Crystal  Symmetry  System  Functional  Remark  Result
LiGeP  P3m1, trigonal  -  GW (G₀W₀@HSE06)  -  calculated direct band gap 2.573 eV
TiZr2S3Se3  P3m1, trigonal  -  MACE-MPA-0+D3(BJ) (machine-learned potential)  -  lowest zone-centre optic mode frequency (negative when imaginary) 19.04 1/cm
yttrium disilicide  C2/m, monoclinic  -  r2SCAN+SOC  -  electronic DOS in a window of about ±0.2 eV centered on the Fermi energy 0.344 states/eV per atom
CsICl6  R-3m, rhombohedral  -  r2SCAN+D3(BJ)-ATM  -  calculated direct band gap 2.392 eV
SrEuIr4Ge4  Cmmm, orthorhombic  -  MACE-MPA-0 (machine-learned potential)  -  compression modulus 92 GPa
Pd6Au2CdAg3  I4mm, tetragonal  -  r2SCAN+rVV10  -  V/N 15.9 Å3/atom
RaAu2Br6  Immm, orthorhombic  -  r2SCAN meta-GGA  without LO-TO splitting  top zone-centre optical mode 232 1/cm
nickel digermanide  Pnnm, orthorhombic  -  r2SCAN meta-GGA  -  lowest zone-centre optic mode frequency (negative when imaginary) 65.96 1/cm
BaCd2CuO4  Amm2  -  MACE-MPA-0 (machine-learned potential)  -  V/N 18.3 Å3/atom
Sc2InGa3N6  P-3m1, trigonal  -  DFT (PBEsol)  -  elastic constant C13 101.0 GPa; elastic constant C33 423.9 GPa; elastic constant C44 92.24 GPa; Poisson's ratio νH in the Hill approximation 0.287; isotropic aggregate VP 7.338 km s⁻¹; polycrystalline transverse sound velocity 4.009 km s⁻¹
CoAu2AgIn  P3m1  -  r2SCAN meta-GGA  -  lowest zone-centre optic mode frequency (negative when imaginary) 56.44 1/cm
Al6P2AsSb3  P3m1, trigonal  -  AM05  -  hole conductivity effective mass (directional harmonic mean) 0.267 m₀
TaVNbRu  Imma, orthorhombic  -  HSE06 hybrid DFT  -  calculated band gap Eg 0.00 eV
Ta3Zn  Pm-3n  -  PET-OMat-S (machine-learned potential)  -  Voigt–Reuss–Hill shear modulus 49.20 GPa; E_VRH 133.5 GPa; elastic constant C11 298.7 GPa; elastic constant C12 83.03 GPa; elastic constant C44 27.28 GPa; Poisson's ratio νH in the Hill approximation 0.356
Ba3Ga2O6  I4/mmm, tetragonal  -  r2SCAN0  -  calculated band gap Eg 3.42 eV
Ga2Br4ICl  Cm, monoclinic  -  DD-r2SCANH  -  calculated direct band gap 4.319 eV
Ti3Pt2Ga  P4/mmm, tetragonal  -  DFT-LDA  -  formation energy -0.81 eV per atom
FrCs2I2Br  Cm, monoclinic  -  r2SCAN0  -  calculated direct band gap 5.673 eV
Ta2W2Cu  I4/mmm, tetragonal  -  MACE-MPA-0 (machine-learned potential)  -  lowest zone-centre optic mode frequency (negative when imaginary) 75.47 1/cm
RbKMgH4  I4mm, tetragonal  pressure: 15 GPa  HSE06 hybrid DFT  -  calculated direct band gap 4.937 eV
ditantalum carbide  R-3m, rhombohedral  -  TPSS  -  electronic DOS in a window of about ±0.2 eV centered on the Fermi energy 0.624 states/eV per atom; ⟨vF⟩ 3.745 10⁵ m/s
TaPt  Pmma, orthorhombic  -  DFT (PBEsol)  without LO-TO splitting  top zone-centre optical mode 181 1/cm
Ti2CSb  P63/mmc, hexagonal  -  r2SCAN meta-GGA  -  crystal density 6.384 g/cm³; mean nearest-neighbour distance 2.343 angstrom; lattice parameter a 3.241 angstrom; unit cell dimension c 13.12 angstrom; mean Ti-site bond distance (CN = 3) 2.162 angstrom
HfMoGe2  Imm2, orthorhombic  -  HSE06 hybrid DFT  -  calculated band gap Eg 0.00 eV
Mg2RuZn  Imm2, orthorhombic  -  r2SCAN meta-GGA  -  electronic DOS in a window of about ±0.2 eV centered on the Fermi energy 0.464 states/eV per atom; ⟨vF⟩ 4.836 10⁵ m/s; directionally averaged bare plasma frequency 4.604 eV; mean ρ0 × λ over crystal directions 12.59 10⁻¹⁶ Ω m²
InGa5Al2As8  R3m, rhombohedral  -  PET-OMAD-S (machine-learned potential)  -  compression modulus 62 GPa
MgCdSSe  P3m1, trigonal  pressure: 2 GPa  r2SCAN+D4  -  mean clamped-ion dielectric constant 4.821; orientationally averaged refractive index in the long-wavelength limit 2.196
Tl2MgF4  I4/mmm  -  DFT (PBEsol)  -  elastic constant C44 -0.79 GPa
LiYAuAl  F-43m, cubic  -  PET-OMat-S (machine-learned potential)  -  compression modulus 82 GPa
Sn3Si5GeC3  Cm, monoclinic  (001) plane strained biaxially by -1.5%  r2SCAN meta-GGA  -  longest C–X distance (X = first-shell neighbor) 2.225 angstrom; strain perpendicular to the (001) plane 0.523 %
Zr2CAs  P63/mmc, hexagonal  -  r2SCAN meta-GGA  -  crystal density 6.775 g/cm³; mean nearest-neighbour distance 2.470 angstrom; lattice parameter a 3.493 angstrom; unit cell dimension c 12.50 angstrom; mean Zr-site bond distance (CN = 3) 2.378 angstrom
In2Al3GaAs4P2  Cm  -  HSE06 hybrid DFT  without LO-TO splitting  top zone-centre optical mode 386 1/cm